DFT results

At the r2SCAN meta-GGA level, MnFeZn<sub>2</sub> [P4mm] shows a volume of 13.5 Å3/atom. According to r2SCAN meta-GGA, Mg<sub>6</sub>CuGa [I4/mmm] has a volume of 19.7 Å3/atom. At the r2SCAN+U level, LaCr<sub>3</sub>Ti<sub>4</sub>O<sub>12</sub> [Im-3] shows a La 5d partial density of states at the Fermi level per eV per La atom of 0.015, a La 4f partial density of states at the Fermi level per eV per La atom of 0.034, a Cr 3d partial density of states at the Fermi level per eV per Cr atom of 0.036, a Ti 3d partial density of states at the Fermi level per eV per Ti atom of 0.62 and an O 2p partial density of states at the Fermi level per eV per O atom of 0.028. At the r2SCAN meta-GGA level, TmNi3Ga2 [P6/mmm] shows a R(450 nm) of 44 %, a R(550 nm) of 61 %, a R(633 nm) of 64 % and a R(650 nm) of 62 %. According to r2SCAN+rVV10, Ba5Se4S [Immm] has a CBM effective mass of 0.44 mₑ. According to r2SCAN meta-GGA, CsRh3S5 [C2/m] has an average Bader charge of Cs of 0.80 e, an average Bader charge of Rh of 0.61 e and an average Bader charge of S of -0.53 e. At the r2SCAN+U shifted to the HSE06 gap level, Mo<sub>2</sub>P<sub>4</sub>O<sub>15</sub> [P2<sub>1</sub>] shows a refractive index extrapolated to infinite wavelength of 1.76, an optical permittivity ε<sub>opt</sub> of 3.09, a real part of the complex refractive index at 589 nm of 1.79, a long-wavelength Δn of 0.099, an optical birefringence at 589 nm of 0.109 and a reciprocal dispersive power of 28. According to r2SCAN meta-GGA, Li<sub>2</sub>LaNpO<sub>2</sub>Te<sub>2</sub> [P4mm] has a CBM effective mass of 1.40 mₑ. At the r2SCAN meta-GGA level, La<sub>12</sub>MgAl<sub>3</sub> [P4/mmm] shows an unscreened intraband plasma energy of 3.47 eV, a lowest bare plasma energy over all polarisations of 3.29 eV, an energy of the lowest-lying plasmon of 10.02 eV, a plasmonic figure of merit −ε′/ε″ at 633 nm of 0.57, a solar-weighted absorptance of an optically thick sample of 32 % and a visible light transmittance of a 10 nm film of 19 %. At the r2SCAN meta-GGA level, ZnAlF5·2H2O [Imma] shows a K/μ of 1.98, a longitudinal speed of sound of 6.37 km s⁻¹, a transverse acoustic velocity of 3.50 km s⁻¹, a Debye-averaged speed of sound of 3.90 km s⁻¹, a Debye temperature of 553 K and a κ<sub>L</sub>,min of 1.7 W/m-K. According to HSE06 hybrid DFT, CsTlTiCl<sub>6</sub> [P312] has a computed minimum direct band gap of 3.00 eV, a computed band gap including spin-orbit coupling of 2.90 eV and a computed smallest same-k valence-to-conduction gap with SOC of 2.96 eV. At the r2SCAN meta-GGA level, TiNi4Rh [P6/mmm] shows an E<sub>form</sub> of -0.29 eV per atom. According to HSE06 hybrid DFT, Rb<sub>2</sub>KNpSe<sub>4</sub> [P2/m] has a computed minimum direct band gap of 1.00 eV. At the r2SCAN meta-GGA level, Ba<sub>5</sub>Pt<sub>2</sub>AlO<sub>11</sub> [Pnma] shows a magnetisation μ<sub>0M</sub> of 0.038 T and a degree of spin polarisation at the Fermi energy of -98 %. According to r2SCAN+rVV10, TaSeS [P-3m1] has an unscreened intraband plasma energy of 2.02 eV, a lowest bare plasma energy over all polarisations of 0.81 eV, an energy of the lowest-lying plasmon of 0.71 eV, a spectral width of the transmission window above the plasmon of 0.54 eV, a solar-weighted absorptance of an optically thick sample of 70 % and a visible light transmittance of a 10 nm film of 56 %. According to r2SCAN+rVV10, Rb<sub>2</sub>DyYSe<sub>4</sub> [P2/m] (remark: 4f levels left out) has a computed band gap of 2.25 eV. According to r2SCAN meta-GGA, CsAg2AsO4 [I-42m] has a hole eff. mass (ab plane) of 1.6 mₑ and a c-axis hole effective mass of 2.1 mₑ. At the r2SCAN meta-GGA level, Y6MgZn [I4/mmm] shows a bulk modulus B of 44 GPa. At the r2SCAN meta-GGA level, TiPt<sub>3</sub> [Pmmn] shows a R(450 nm) of 62 %, a R(550 nm) of 58 %, a R(633 nm) of 56 % and a R(650 nm) of 55 %. At the r2SCAN+U level, CuCm<sub>2</sub>(SO<sub>4</sub>)<sub>2</sub>(TeO<sub>3</sub>)<sub>2</sub> [P-1] shows an oxygen 2p occupation number per atom of 4.9 and a band center ε_2p − E<sub>VBM</sub> of occupied O states of -3.00 eV. According to r2SCAN+rVV10, Sr<sub>2</sub>PtI [P2<sub>1</sub>/m] has a DOS(E<sub>F</sub>) (with SOC) of 0.40 per eV per atom. At the r2SCAN meta-GGA level, CaPtO<sub>3</sub> [Pnma] shows an E<sub>form</sub> of -1.74 eV per atom. According to r2SCAN meta-GGA, SmBi2O4Cl [P4/mmm] has an energy separation between the two highest valence bands of 0.42 eV. At the r2SCAN meta-GGA level, Co3Al4 [R-3m] shows a largest sphere-integrated spin magnetisation of 0.51 μB. At the r2SCAN + SOC level, TiMnB<sub>3</sub> [Cmcm] shows a magnetocrystalline anisotropy constant of 0.45 MJ/m³ and an anisotropy energy E<sub>ani</sub> of 0.12 meV per magnetic atom. According to r2SCAN meta-GGA, Nb<sub>6</sub>NiRu [I4/mmm] has an Im ε<sub>inter</sub> at ħω = 0.5 eV of 102, an Im ε<sub>inter</sub> at ħω = 0.75 eV of 94, an Im ε<sub>inter</sub> at ħω = 1 eV of 69, an Im ε<sub>inter</sub> at ħω = 1.25 eV of 59, an Im ε<sub>inter</sub> at ħω = 1.5 eV of 50 and an Im ε<sub>inter</sub> at ħω = 2 eV of 32. According to r2SCAN meta-GGA, Mg<sub>8</sub>PtSn<sub>2</sub> [Immm] has a Mg–Pt nearest-neighbor distance of 2.60 Å, a Mg–Sn nearest-neighbor distance of 3.00 Å and a closest Mg–Mg contact distance of 3.01 Å. At the r2SCAN meta-GGA level, Zn<sub>12</sub>In [I4/mmm] shows an unscreened intraband plasma energy of 8.28 eV, a lowest bare plasma energy over all polarisations of 8.06 eV, an energy of the lowest-lying plasmon of 11.64 eV, a plasmonic figure of merit −ε′/ε″ at 633 nm of 2.1, a solar-weighted absorptance of an optically thick sample of 12 % and a visible light transmittance of a 10 nm film of 13 %. At the HSE06 hybrid DFT level, MgMn<sub>2</sub>WO<sub>6</sub> [P2<sub>1</sub>/c] shows a largest absolute integrated magnetization in any Mn atomic sphere of 4.20 μB. According to r2SCAN meta-GGA, Sc<sub>3</sub>Ni<sub>2</sub>Ga<sub>7</sub> [Cmmm] has an Im ε<sub>inter</sub> at ħω = 0.5 eV of 46, an Im ε<sub>inter</sub> at ħω = 0.75 eV of 46, an Im ε<sub>inter</sub> at ħω = 1 eV of 33, an Im ε<sub>inter</sub> at ħω = 1.25 eV of 36, an Im ε<sub>inter</sub> at ħω = 1.5 eV of 29 and an Im ε<sub>inter</sub> at ħω = 2 eV of 16. According to HSE06 hybrid DFT, Ba2CuFe2F14 [C2/c] has a computed minimum direct band gap of 0.14 eV. According to r2SCAN meta-GGA, CaCeCu<sub>2</sub>Ge<sub>2</sub> [P-3m1] has a magnitude of the Cu quadrupole coupling constant of 40.3 MHz, a highest NQR transition frequency for Cu of 20.1 MHz, an EFG tensor eigenvalue V<sub>zz</sub> for Ge of 2.67 ×10²¹ V/m², a (V<sub>xx</sub> − V<sub>yy</sub>)/V<sub>zz</sub> at the Ge site of 0.01, a magnitude of the Ge quadrupole coupling constant of 12.7 MHz and a highest NQR transition frequency for Ge of 2.11 MHz.